Computed values

[RPBE//rev-vdW-DF2] cleavage of SiH2Cl2* into SiHCl2* and H* on the (100) face of Co/Si-terminated CoSi predosed with 1.3 iPr-amd per square nanometre, 1.56 nm² cell, iPr-amd: N,N'-diisopropylacetamidinate (remark: not checked against measurements; it may split as it lands): reaction energy (each species adsorbed separately) = -0.31 eV
[r2SCAN+rVV10] α-cristobalite SiO2(101) with 4.9 single silanols per nm², band of the O-H stretch of hydrogen-bonded OH bonded to Si (one mode per cell) at the reacting site before the step O-MoOCl3* + NH3 → O-MoOCl2(NH2)* + HCl (earlier: MoOCl4 binds at O-H and loses Cl as HCl), 1.6 nm² cell: mean length of the stretching bonds = 0.967 Å, Cartesian force constant between the bond's two atoms (along the bond) = 46.2 eV/Å², hydrogen-bond length from H to Cl = 2.28 Å
[r2SCAN+rVV10 on rescaled rev-vdW-DF2 geometries] hydrogen outdiffusion at the molybdenum (111) surface, 1.9 H atoms/nm², from the lowest-energy site at a depth of 2.15–4.3 Å to the lowest-energy site within 2.15 Å below the surface (remark: the same calculation in rev-vdW-DF2 missed its lab check): overall barrier (without zero-point energy) = 0.27 eV
[PBE0-D3(BJ)//ωB97X-D3(BJ)] gas-phase dissociative ionization e⁻ + CoCp(C2Me2)(CO) → Co(C2Me2)(CO)⁺ + Cp + 2 e⁻, C2Me2: 2-butyne (remark: not checked against measurements): thermochemical threshold energy at 0 K = 8.97 eV